a-HfO2/a-In3GaZn2O8 interface with a nearby oxygen vacancy, site in the amorphous HfO2 film, 3.3 Å off interface 1, CN = 4 (Hf), electron chemical potential at the a-In3GaZn2O8 VBM, with respect to O2 molecules
functional: HISS
remark: one site in one model; a nearby site is lower; a lower state of another sort isn't counted; includes a wider rearrangement of the stack; not converged with the cell's size; a lower structure may be missing; not checked against measurements
formation energy (q = +2): -2.12 eV

Ru(cyclo[CCHCHCHCH]) adsorbed on Ru(0001)
functional: RPBE//rev-vdW-DF2
remark: the same calculation in rev-vdW-DF2 missed its lab check
reaction energy of formation from solid ruthenium, gaseous CH4 and gaseous H2: 7.20 eV

interstitial O near the Si4O5N2/Si(001) interface, 8.1 Å into the Si from interface 1, bonded to 2 Si at charge 0, Fermi level at the VBM of Si, against O2 molecules
functional: HISS
remark: one site in one model; not checked against measurements
formation energy (q = 0): -2.95 eV

adsorbed CHCCH on N/Ti-terminated TiN(100)
functional: r2SCAN+rVV10//rev-vdW-DF2
remark: the same calculation in rev-vdW-DF2 missed its lab check
E_f (vs. CH4(g), H2(g)): 5.45 eV

BCl2 on B-precovered Mo(321) (23.4 B/nm²), supercell area of 1.11 nm²
functional: optB88-vdW//rev-vdW-DF2
remark: the same calculation in rev-vdW-DF2 missed its lab check on clean surfaces; the layer has a lower arrangement that the search missed
reaction energy to form it from the gases HCl, BH3 and H2: -2.81 eV

Ni(cyclo[CCHCHCHCH])(CH2CHCH2) adsorbed on Al/Ni-terminated NiAl(110) precovered with 3.2 I per nm², supercell area of 0.94 nm²
functional: optB88-vdW//rev-vdW-DF2
remark: the same calculation in rev-vdW-DF2 missed its lab check on clean surfaces; the layer rearranges into a higher form than its reference, and a lower one may exist
reaction energy of formation from solid nickel, gaseous CH4 and gaseous H2: 8.88 eV
change in adsorption energy relative to the clean surface (positive = weaker binding): 0.17 eV

an interstitial O2 molecule in amorphous Ga2O3, at a site beside a void where it rests at charge 0 as a triplet O2 molecule, with O bonded to no metal, and O bonded to no metal, Fermi level at the conduction band minimum, against O2 gas
functional: DFT-r2SCAN
remark: a learned potential made the glass; not checked against measurements, and a related check on crystals missed; without dispersion; one site in one model
defect formation energy, q = 0: 0.26 eV
defect formation energy, q = -1: -0.71 eV
defect formation energy, q = -2: -1.61 eV

one added water molecule (whole or as two hydroxyls) in amorphous In-Ga oxide (In:Ga = 1:2), at a site beside a void where it rests at charge 0 as two hydroxyls, with O bonded to In at 2.20 Å, In at 2.42 Å, In at 2.51 Å, and O bonded to Ga at 1.94 Å, Ga at 2.00 Å, Fermi level at the conduction band minimum, against water vapour
functional: DFT-HSE06
remark: a learned potential made the glass; not checked against measurements, and a related check on crystals missed; without dispersion; one site in one model
defect formation energy, q = 0: -0.05 eV

O-site N dopant in a-InGaZnO4 (270 K/ps quench), former O site (originally Ga/Ga/In/Zn neighbors at 1.87/1.92/2.18/2.22 Å), E_F at CB edge, vs. 1/2 N2 and 1/2 O2
functional: DFT-r2SCAN
remark: a learned potential made the glass; not checked against measurements, and a related check on crystals missed; one site in one model; may include the glass's own relaxation
defect formation energy, q = +1: 5.58 eV
defect formation energy, q = -1: 4.11 eV

Si occupying one C site near the interface between (11-20)-oriented 4H-SiC and its SiO2 overlayer, 0.3 Å into the 4H-SiC from interface 2, at a site bonded to 1 O + 3 Si, Fermi level at the VBM of 4H-SiC, against Si and graphite
functional: DFT-HSE06
remark: one site in one model; not checked against measurements
formation energy (q = +1): -0.05 eV
formation energy (q = 0): 1.25 eV

Ir(cyclo[C(CHCH3)CHCHCHCH])(chd) adsorbed on Ir(211), chd: 1,3-cyclohexadiene
functional: rev-vdW-DF2
remark: this method missed its lab check
reaction energy of formation from solid iridium, gaseous CH4 and gaseous H2: 8.82 eV

cyclo[C(CH3)(SiH2)CHCHCHCH] adsorbed on Sc/Si-terminated ScSi(010) (axes c < a < b)
functional: optB88-vdW//rev-vdW-DF2
remark: the same calculation in rev-vdW-DF2 missed its lab check; the program warned about an electronic state
reaction energy to form it from the gases CH4, SiH4 and H2: 4.64 eV